Simulation summary

Q: What does HSE06 hybrid DFT give for a H interstitial defect (H(i)) in InN?
A: The H–N nearest-neighbour bond length for charge +1 is 1.03 angstrom.